Computed values

[RPBE] CGeSi4 (space group P3m1, No. 156): energy of formation = 0.36 eV per atom
[DFT (r2SCAN)] La3Au4 (space group R-3, No. 148): energy of formation = -0.91 eV per atom
[PBE+D3] SnSi3O8 (space group Imm2, No. 44) (remark: doubtful: it includes the strain energy of another functional's geometry): energy of formation = -2.34 eV per atom
[vdW-DF-C09] InNbP2Cl2 (space group P2/m, No. 10): energy of formation = -0.45 eV per atom